Calculated properties

Formula & Symmetry & Method & Density of states at the Fermi level [per eV per atom] \\
\hline
ScTiPdPt & F-43m & DFT (r2SCAN) & 1.00 \\
YScRh & P-62m & DFT (r2SCAN) & 1.28 \\
Cr₂YLaC₃ & Cm, monoclinic & DFT (r2SCAN) & 0.48 \\
MoAl2 & Cmcm & DFT (r2SCAN) & 0.28 \\
BiSnP₂ & R-3m, rhombohedral & DFT (r2SCAN) & 0.41 \\
ordered W₀.₅Mo₀.₅Ru₃ & P-6m2, hexagonal & DFT (r2SCAN) & 0.99 \\
Y6P5Te & C2/m & DFT (r2SCAN) & 0.17 \\
Mo₂TaZr & Imm2, orthorhombic & DFT (r2SCAN) & 0.78 \\
beta-Sb₂Te₃ & - & r2SCAN+rVV10 & 0.28 \\
CrN & I4/m & DFT (r2SCAN) & 0.48 \\
Sc3Ni4P4 & Immm & DFT (r2SCAN) & 0.29 \\
Ru₃Hf₃Ge₂Si & P-62m, hexagonal & DFT (r2SCAN) & 0.38 \\
PdMg₂Ca₈ & C2/m, monoclinic & DFT (r2SCAN) & 1.00 \\
Ga₃MnLa₃ & C2/m, monoclinic & DFT (r2SCAN) & 0.66 \\
CoFeVSi & F-43m, cubic & DFT (r2SCAN) & 0.29 \\
AuAg₆Mg & P4/mmm, tetragonal & DFT (r2SCAN) & 0.25 \\
Rh₃SbTe & Pmc2₁, orthorhombic & DFT (r2SCAN) & 0.51 \\
GaZnAg₂Mg & P3m1, trigonal & DFT (r2SCAN) & 0.25 \\
Bi₂AgBa & P4/nmm, tetragonal & r2SCAN+rVV10 & 0.60 \\
Ir₄Sr₁₁O₂₄ & I4₁/a, tetragonal & DFT (r2SCAN) & 0.35 \\
PuRhAgO₆ & C2/c, monoclinic & DFT (r2SCAN) & 0.34 \\
La5Rh2In2 & Cmce & DFT (r2SCAN) & 0.71 \\
Ru₅Mg₂SiP₂ & P4/mbm, tetragonal & DFT (r2SCAN) & 0.43 \\
RuScGe & P-62m, hexagonal & DFT (r2SCAN) & 0.28 \\
Cu₅Pd₆Sb & Cmmm, orthorhombic & DFT (r2SCAN) & 0.30 \\
Au₄PdSc & C2/m, monoclinic & DFT (r2SCAN) & 0.42 \\
Cu₅Ir & C2/m, monoclinic & DFT (r2SCAN) & 0.53 \\
Co₃TaTi₂ & Imma, orthorhombic & DFT (r2SCAN) & 0.60 \\
Al₃Ni₆Fe & P2₁/m, monoclinic & DFT (r2SCAN) & 0.59 \\
Ir₅MoTi₆ & Cmmm, orthorhombic & DFT (r2SCAN) & 0.63 \\
AlAgPd₂ & P4/mmm, tetragonal & DFT (r2SCAN) & 0.28 \\
La3IrSn3Ge2 & P-62m & DFT (r2SCAN) & 0.59 \\